With GGA-PBEsol, we obtain for Ba2PdCu (Amm2) a polycrystalline Poisson's ratio ν (Hill average) of 0.288, a polycrystalline longitudinal sound velocity of 2.683 km s⁻¹, an isotropic aggregate VS of 1.464 km s⁻¹ and an elastic Debye temperature θD of 157.2 K.